Simulation summary

- Ti3HfCN3 (space group Pm-3m, No. 221), neutral N-site vacancy (V_N), 32-atom supercell, referenced to the pure elements: r2SCAN (remark: doubtful) defect formation energy 3.32 eV
- RbKBrI (space group P4/mmm, No. 123), neutral I-site vacancy (V_I), 32-atom supercell, referenced to the pure elements: MACE-MPA-0+D3(BJ) (machine-learned potential) defect formation energy 3.36 eV
- WCo2Ga (space group P4/mmm), neutral Co-on-W antisite, 32-atom cell, from the pure elements: r2SCAN defect formation energy 0.95 eV
- Ti2Ir2Co2ZnAl (space group P-4m2, No. 115), neutral Ir antisite on the Ti site (Ir_Ti) (site 2 of 2), 32-atom supercell, referenced to the pure elements: BEEF-vdW (remark: doubtful: it includes the strain energy of another functional's geometry) defect formation energy 2.69 eV
- Al2AsBi (space group I-42d, No. 122), neutral Al-site vacancy (V_Al), 32-atom supercell, referenced to the pure elements: PET-OMat-S (machine-learned potential) defect formation energy 2.10 eV
- HfZr3Bi4 (space group Pmmn), neutral Zr vacancy (next to 6 Bi, 1 Hf and 3 Zr), 32-atom cell, from the pure elements: PET-MAD-S 1.6 (machine-learned potential) defect formation energy 2.16 eV
- BaPdP (space group P213, No. 198), neutral Ba-site vacancy (V_Ba), 24-atom supercell, referenced to the pure elements: PBEsol defect formation energy 3.12 eV
- HfRu2In (space group P4/mmm, No. 123), neutral Hf-site vacancy (V_Hf), 32-atom supercell, referenced to the pure elements: MS0 (remark: doubtful: it includes the strain energy of another functional's geometry) defect formation energy 5.74 eV
- Ca2Pt4ZnSn3 (space group P-4m2), neutral Ca vacancy, 30-atom cell, from the pure elements: PBEsol defect formation energy 3.14 eV
- Zn6S5Se (space group C2, No. 5), neutral S-site vacancy (V_S) (site 2 of 3), 36-atom supercell, referenced to the pure elements: PBEsol+D3 (remark: doubtful: it includes the strain energy of another functional's geometry) defect formation energy 4.45 eV
- Pd6AuAg (space group P4/mmm), neutral Ag-on-Au antisite, 32-atom cell, from the pure elements: optB88-vdW (remark: doubtful: it includes the strain energy of another functional's geometry) defect formation energy 0.08 eV
- Ga5N2PAs2 (space group Cm, No. 8), neutral As-site vacancy (V_As) (site 2 of 2), 30-atom supercell, referenced to the pure elements: MACE-MPA-0+D3(BJ) (machine-learned potential) defect formation energy 1.02 eV
- HfVBr6 (space group P-31m, No. 162), neutral Li interstitial defect (Li_i), 24-atom supercell, referenced to the pure elements: MACE-MPA-0+D3(BJ) (machine-learned potential) defect formation energy -1.37 eV
- V6Al2C (space group Immm), neutral Al vacancy, 36-atom cell, from the pure elements: PBEsol defect formation energy 3.78 eV
- B-tantalum pentoxide (space group C2/c, No. 15), neutral O-site vacancy (V_O) (site 3 of 3), tantalum-rich, 28 atoms/cell: r2SCAN defect formation energy 2.41 eV
- W3MoS7Se (space group Pm, No. 6), neutral interstitial Se (Se_i), 24-atom supercell, referenced to the pure elements: rVV10 (remark: doubtful: the cells may differ in a second way, such as a distortion that only some of them made, so their differences needn't come from the stated change) defect formation energy 3.02 eV